Computed values

DFT-r2SCAN gives W3ZnN5 [Cm] a density of 12.07 g/cm³, an energy above competing phases of 34 meV/atom, a cohesive energy of 5.96 eV/atom and a states at Fermi level of 0.05 per eV per atom. r2SCAN+rVV10 gives Ru3As4Te2 [Pnnm] a density of 8.48 g/cm³ and a cohesive energy of 4.57 eV/atom.